Simulation summary

[RPBE//r²SCAN+rVV10] H-terminated diamond(001)-(2×1), reaction NH2(g) + H* → NH3(g) (abstraction by a radical) at a surface C atom, 1.01 nm² slab cell (remark: r2SCAN+rVV10 missed its lab check on barriers): ΔE‡ (from the adsorbed state) = 0.20 eV, transition-state energy relative to the separated reactants = 0.23 eV, reverse activation barrier measured from the adsorbed final state = 0.55 eV, Ea,overall incl. desorption (largest energy increase from any state to a later one) = 0.23 eV
[DFT (r2SCAN)] oxygen vacancy near the HfO2/GaN(0001) interface, 4.8 Å into the amorphous HfO2 from interface 1, the Ga face, (0001), of GaN against HfO2, total charge +1, reaction: H in the O vacancy → the vacancy + H on a nearby anion (remark: one path at one site in one model; a higher saddle may be missing; only H's modes are counted; not checked against measurements): zero-point energy correction to the forward activation energy, with hydrogen = 0.025 eV, change in forward barrier height due to zero-point energy, deuterated = 0.018 eV, ZPVE correction to the reverse reaction barrier with H = -0.062 eV, change in reverse barrier height due to zero-point energy, D case = -0.044 eV, zero-point energy of the products minus that of the reactants, with hydrogen = 0.087 eV, zero-point energy correction to the reaction energy, with deuterium = 0.062 eV
[HSE06 on r²SCAN geometries] amorphous In-Ga-Zn-O (In:Ga:Zn = 1:1:4), O atom (bonded to 2 Ga and 1 Zn at 1.87 to 2.02 Å), melt-quench model no. 6, without defects (remark: such values missed their lab check; a learned potential made the glass): ¹⁷O quadrupole coupling C_Q (eQV_zz/h) = 4.63 MHz
[rev-vdW-DF2] uncovered (0001) face of ruthenium, band of the rock of CH3 bonded to three Ru (2 modes per cell) at the reacting site before the step Me* → CH2* + H* (earlier: Me is adsorbed alone), lateral cell size 1.0 nm² (remark: such values missed their lab check in r2SCAN+rVV10): harmonic band position averaged over modes with intensities as weights = 446 cm-1
[RPBE//rev-vdW-DF2] Ir(CH2CHCH2)3 on NH-precovered Ir(111) (5.6 NH/nm²), simulation cell of 1.61 nm² in the surface plane (remark: the same calculation in rev-vdW-DF2 missed its lab check on clean surfaces; the layer has a lower arrangement that the search missed; the search may have missed a lower arrangement of the layer; it binds differently on the clean surface): adsorption energy difference from the bare surface (positive if weaker) = 0.18 eV
[HISS + transition-state theory with a kT/h prefactor] a Si dangling bond (backed by three C) near the interface of SiO2 on the polar faces of 4H-SiC, 0.8 Å into the 4H-SiC from interface 1, the Si face, (0001), of 4H-SiC against SiO2, total charge 0, reaction: Si-F → bare Si + F in a nearby bond (remark: one path at one site in one model; the bonds that change differ from those named; not checked against measurements): lg kf at 125 °C, kf in s⁻¹ = -13.7, lg kf at 400 °C, kf in s⁻¹ = -2.6, lg kr at 125 °C, kr in s⁻¹ = 8.7, lg kr at 400 °C, kr in s⁻¹ = 10.7
[DFT (r2SCAN)] GaAs, gold-for-gallium substitution (Au(Ga)), spin-polarized, total moment 3 μB at charge state +1 and 2 μB at charge state 0 (remark: the spin is unsure; one charge would lose its carrier to a band; from an extrapolated curve; such values missed their lab check): Franck–Condon relaxation energy in charge state +1 after a vertical transition from charge state 0 = 0.11 eV, Huang–Rhys factor on the q = +1 potential energy surface, starting from the q = 0 structure = 9.6
[HSE06 on r²SCAN+rVV10 geometries] a CuInP2S6-type monolayer of CuYP2S6, uniform polarization reversal at fixed lattice (remark: not checked against measurements; not at this method's own saddle): polarization switching barrier = 145.72 meV per 10-atom cell
[BEEF-vdW on rev-vdW-DF2 geometries] uncoated hexagonal La2O3 (0001), ordered monolayer of the sulfonic acid C12H26O3S (R-SO3H → RSO3* + H*, R = dodecyl, H* on a surface anion), molecular coverage 2.99 nm⁻², 2 per periodic cell (remark: not checked against measurements; includes a rearrangement of the surface): reaction energy per molecule relative to the uncoated surface and gas-phase molecules (negative = favorable) = -3.04 eV
[r²SCAN with a full core hole] amorphous In-Ga-Zn-O (In:Ga:Zn = 1:1:2), O atom (neighbours Ga at 1.83 Å (which has 4 O), Zn at 1.92 Å (4 O), Zn at 1.92 Å (4 O); 3.45 Å from the defect) at an O vacancy (charge +2; the missing O was bonded to 4 Zn; nearest metals Zn at 2.2 Å, Zn at 2.5 Å, Zn at 2.6 Å, Ga at 3.3 Å and Ga at 3.6 Å), broadening of 1 eV, energy axis shifted so the ZnO peak matches experiment (remark: not checked against measurements; a learned potential made the glass): absolute height of the 1st of 2 peaks in the oxygen K-edge absorption spectrum = 1.24 Mb, σ_abs at O K-edge peak 2 of 2 = 0.48 Mb
[r²SCAN+rVV10] beryllium- and hafnium-codoped wurtzite GaN, with 4.17% and 4.17% of cation sites occupied, respectively, stress-free, Ga44Be2Hf2N48 SQS supercell, one configuration (remark: not checked against measurements): electromechanical coupling factor kt² = 1.9 %
[r²SCAN+rVV10] ferroelectric orthorhombic (Pca2_1) Hf0.5Zr0.5O2(111) sandwiched between short-circuited Pt(111) electrodes, film thickness 8 cation planes, chemically ordered alloy, face-centered cubic platinum strained in-plane to match the film, atomically sharp interfaces, single-domain state, P measured from cubic fluorite (remark: not checked against measurements): mean out-of-plane polar cation–anion displacement δz in the bulk crystal = 0.17 angstrom
[hybrid DFT (HSE06)] ZnSe, platinum-for-zinc substitution (Pt(Zn)): nearest-neighbor Pt-Se distance (charge state +1) = 2.47 angstrom, off-center displacement of Pt (charge state +1) = 0.05 angstrom, nearest-neighbor Pt-Se distance (charge state 0) = 2.45 angstrom, off-center displacement of Pt (charge state 0) = 0.29 angstrom, nearest-neighbor Pt-Se distance (charge state -1) = 2.47 angstrom, off-center displacement of Pt (charge state -1) = 0.17 angstrom
[harmonic transition-state theory on optB88-vdW//rev-vdW-DF2] decomposition SiF3CH3* → CH3* + SiF3* on MoSi2(110) (tetragonal, Mo/Si-terminated) (remark: the same calculation in rev-vdW-DF2 missed its lab check on barriers; DFT didn't follow the whole path): decadic logarithm of the forward rate coefficient in s⁻¹ at 200 °C = 1.4, decadic logarithm of the forward rate coefficient in s⁻¹ at 300 °C = 3.1, decadic logarithm of the forward rate coefficient in s⁻¹ at 400 °C = 4.3, common logarithm of the rate constant of the back reaction in s⁻¹ per site, at 300 °C and unit coverages = 2.3, log10 of the reaction probability per gas-surface collision at 300 °C = -8.7
[r²SCAN on r²SCAN+rVV10 geometries] Si0.5Ge0.5(100)-(2×1), with one H on each dimer atom, surface Si atom (bonded to Si and 2 Ge, and to Ga of the adsorbate; level with the adsorbate-free surface's top heavy atom) beside the adsorbed product of the step Si-H* + GaMe3 → Si-GaMe2* + CH4, coverage 0.82 per nm² (remark: one random arrangement of the alloy; the product may have lower forms): atoms-in-molecules (AIM) charge on Si in the ground state = 0.08 e, q_Bader(Si) with the core hole (hole charge included) = -0.89 e
[PBEsol on rescaled r²SCAN geometries] Pt2Al3 (space group P-3m1), free-standing 0.44 nm diameter [10-10] nanowire, 7 atoms per repeat, as Al4Pt3, 300 K, current along the wire (remark: not checked against measurements; partly reconstructed from the ideal cut): ballistic Landauer conductance at μ − EF = -0.2 eV = 0.997 G₀, ballistic Landauer conductance at μ − EF = -0.1 eV = 0.924 G₀, ballistic Landauer conductance at μ − EF = +0.1 eV = 0.802 G₀, ballistic Landauer conductance at μ − EF = +0.2 eV = 1.00 G₀